Simulation summary

We ran r2SCAN ΔSCF on an O atom (bonded to 2 W at 2.04 to 2.11 Å and 1 Hf at 2.05 Å; 3.6 Å from the defect's centre; 1.6 Å into the monoclinic HfO2(010) from the electrode's outer plane) at H on O's site (1.8 Å into the monoclinic HfO2(010) from the electrode's outer plane) in a stack of W(110)/m-HfO2(010)/W(110) (+5.6 O/nm²) (remark: atoms' shifts narrowly missed their lab check; one small model of the interface; includes a wider rearrangement of the stack; the shift's zero is unsure by a few tenths of an eV) and found that its O 1s binding energy shift referenced to the average in defect-free monoclinic HfO2(010) at 3–5.5 Å from the metal is -0.75 eV.
When an O atom (bonded to 1 Si at 1.62 Å and 1 Hf at 1.97 Å with an angle of 105°; 3.2 Å from the defect's centre; 0.4 Å into the amorphous SiO2 from the interface) at an O vacancy with 2 Al in place of 2 Hf beside it (charge -2; 1.3 Å into the monoclinic HfO2 from the interface) in a stack of amorphous SiO2 with a monoclinic HfO2(001) overlayer is calculated with PBEsol ΔSCF on HSE06 geometries (remark: atoms' shifts narrowly missed their lab check; one small model of the interface; includes a wider rearrangement of the stack; includes this model's interface dipole), the O 1s XPS peak shift on the binding-energy scale, measured from the mean position inside the defect-free monoclinic-phase HfO2 is -1.10 eV, the initial-state O 1s binding-energy shift with respect to the mean peak position inside the monoclinic HfO2 without the defect is -1.73 eV and the core-hole screening contribution to the O 1s binding energy shift, referenced to the average over interior sites of defect-free m-HfO2 is 0.63 eV.
When an O atom (neighbours Ga at 1.80 Å (which has 4 O), Ga at 1.87 Å (4 O), In at 2.13 Å (6 O); 2.96 Å from the defect) at an O vacancy holding one H (charge +1; as H on metal; the missing O was bonded to 1 Ga and 3 Zn; nearest metals Zn at 1.8 Å, Zn at 1.8 Å, Zn at 2.2 Å, Ga at 2.7 Å and Zn at 3.3 Å) in a-In–Ga–Zn–O with cation ratio In:Ga:Zn = 1:1:2 is calculated with HSE06 ΔSCF on r2SCAN geometries (remark: not checked against measurements; a learned potential made the glass; without the cell's charged background, about 0.2 eV higher per unit of positive charge), the O 1s binding energy relative to the average for oxygen in the defect-free film is 0.93 eV.
When an O atom (of a hydroxyl; neighbours Zn at 2.03 Å (which has 4 O), Zn at 2.11 Å (3 O), Zn at 2.16 Å (4 O); H at 0.969 Å; 0.97 Å from the defect) at interstitial H (charge -1; as a hydroxyl; nearest metals Zn at 2.4 Å, Zn at 2.4 Å, Zn at 2.7 Å, Zn at 2.8 Å and Zn at 2.9 Å) in amorphous ternary oxide containing indium and zinc in a mole ratio of 1 to 3 is calculated with LAK ΔSCF on r2SCAN geometries (remark: a learned potential made the glass; it may ionize in a larger cell; metals trap two of the electrons, and in HSE06 such forms are almost never as stable as charge +1; includes a lasting rearrangement of the glass; without the cell's charged background, about 0.2 eV higher per unit of positive charge), the O 1s binding energy relative to the average for oxygen in the defect-free film is 1.61 eV.
We ran HSE06 ΔSCF on r2SCAN+rVV10 geometries on an O atom (bonded to C, and to 2 Hf of the surface) of intact adsorbed Mo(CO)6 on clean (001)-oriented monoclinic HfO2 surface (areal coverage of 0.95 per square nanometer) (remark: not checked against measurements; the surface is metastable, as it has a lower form; a bond of the surface opens) and found that its core-level O 1s binding-energy shift relative to O bonded to C in gaseous hexacarbonylmolybdenum is -2.48 eV.
We ran HSE06 ΔSCF on r2SCAN geometries on the O atom (of those within 4 Å) whose 1s level changes most at an O vacancy holding one H (charge -1; with two electrons trapped on metals) in amorphous form of InGaZnO4 (remark: not checked against measurements; a learned potential made the glass; without the cell's charged background, about 0.2 eV higher per unit of positive charge; most sites may ionize in a larger cell; some sites aren't minima in HSE06; some sites include a lasting rearrangement of the glass; most sites are probably less stable than at charge +1) and found that its mean O 1s binding energy of the 7 sites bound to 2 In, 1 Ga and 1 Zn minus that of all O atoms in the defect-free film is 0.18 eV, its average O 1s BE shift for the 4 sites with 2 In and 2 Zn nearest neighbors (vs. the O mean in the defect-free film) is -0.52 eV, its mean O 1s binding energy of the 7 sites bound to 1 In, 1 Ga and 1 Zn minus that of all O atoms in the defect-free film is -0.40 eV, its mean O 1s binding energy of the 5 sites bound to 1 In, 1 Ga and 2 Zn minus that of all O atoms in the defect-free film is 0.04 eV and its average O 1s BE shift for the 6 sites with 1 In and 3 Zn nearest neighbors (vs. the O mean in the defect-free film) is -0.87 eV.
We ran r2SCAN ΔSCF on an added O atom (bonded to 5 Ti at 2.09 to 2.22 Å; 2.3 Å into the electrode from the electrode's outer plane) at interstitial O (2.3 Å into the electrode from the electrode's outer plane) in a stack of (010)-oriented monoclinic HfO2 between two (001)-oriented TiN electrodes (remark: atoms' shifts narrowly missed their lab check; one small model of the interface; the stack has a lower, rebuilt form; includes a wider rearrangement of the stack; atoms move off their sites; the shift's zero is unsure by a few tenths of an eV; includes this model's interface dipole) and found that its O 1s binding energy shift referenced to the average in defect-free monoclinic HfO2(010) at 3–5.5 Å from the metal is -0.37 eV.
We ran r2SCAN ΔSCF on r2SCAN+rVV10 geometries on an O atom (in OH; bonded to H, and to Ti of the surface) of the adsorbed product of the step H2O → OH* + H* (H2O dissociates at a bond to H) on bare TiO2 rutile (110) surface (areal coverage of 0.87 per square nanometer) (remark: not checked against measurements; the product may have lower forms) and found that its O 1s BE shift from O with 2 bonded H neighbors in H2O vapor is -2.84 eV, its ΔBE_initial(O 1s) vs. O bonded to 2 H in H2O(g) is 0.97 eV and its final-state component ΔE_final of the O 1s shift from O bonded to 2 H in H2O gas is -3.81 eV.
We ran PBEsol ΔSCF on HSE06 geometries on an O atom (bonded to 1 B at 1.36 Å and 1 Si at 1.63 Å with an angle of 141°; bonded to the added B; 1.7 Å into the amorphous SiO2 from the interface) at a Si dangling bond (backed by two O and one Si) with B in place of the Si (charge 0; 1.0 Å into the amorphous SiO2 from the interface) in a stack of SiO2 on Si(110) (remark: atoms' shifts narrowly missed their lab check; one small model of the interface) and found that its ΔEB(O 1s) referenced to the average line position inside the a-SiO2 layer without the defect is -0.35 eV, its initial-state component of the O 1s binding-energy shift, referenced to the average peak position inside the pristine a-SiO2 is 0.33 eV and its final-state shift ΔEFS(O 1s) vs. the mean line inside a-SiO2 without the defect is -0.68 eV.
When a defect pair of an Y substitutional on Zr and a Ti substitutional on Hf in hafnium zirconate [Pc] (polar orthorhombic phase, Hf and Zr in alternate (001) planes, charge -1, atom: O with 1 Ti at 1.87 Å, 1 Zr at 2.14 Å and 1 Y at 2.18 Å, 1.9 Å from the defect) is calculated with PBEsol ΔSCF on r2SCAN geometries (remark: such values missed their lab check), the O 1s binding energy shift with respect to the corresponding site in the pristine bulk is -0.28 eV and the ΔEB(O 1s) relative to the perfect-crystal O site average is -0.50 eV.
We ran HSE06 ΔSCF on an O atom (bonded to 3 Zr at 2.06 to 2.13 Å; 2.6 Å from the defect's centre; 2.1 Å into the amorphous ZrO2 from the interface) at interstitial H (charge -1; 0.4 Å into the amorphous SiO2 from the interface) in a stack of non-crystalline ZrO2 layer over a non-crystalline SiO2 underlayer (remark: atoms' shifts narrowly missed their lab check; one small model of the interface; includes a wider rearrangement of the stack) and found that its ΔEB(O 1s) referenced to the average line position inside the a-ZrO2 layer without the defect is 0.04 eV.
When a surface O atom (bonded to 5 La; 3.3 Å below the adsorbate-free surface's top heavy atom) beside reacted HCOOH (split into CHO2 (on La) and H (on O)) on hydroxylated hexagonal La2O3(0001) (10.0 OH/nm²) (areal coverage of 0.83 per square nanometer) is calculated with PBEsol ΔSCF on r2SCAN+rVV10 geometries (remark: its lab check passed, but had no case like this; one of several forms of this termination; the surface is metastable, as it has a lower form; the substrate's O line converged slowly; other products may be lower; a little less sure, as it converged slowly), the O 1s relative binding energy (substrate line set to zero) is -0.29 eV.